## K2ReF4Cl2 (P4/mmm), at 1.5 GPa
vdW-DF-cx results
spin polarisation of the electronic states near the Fermi level: -10.60 %
largest single-site spin moment (m_max): 2.407 μ_B